Simulation summary

r2SCAN+D3(BJ)-ATM gives As2Ga4NSb (I-42m, No. 121) a cell volume per atom of 20.2 Å³ per atom.
HSE gives Cd incorporated on the Sc sublattice in GaIn2N4Sc (Cm, No. 8) (1 out of 4) a substitution energy E_sub of 6.74 eV.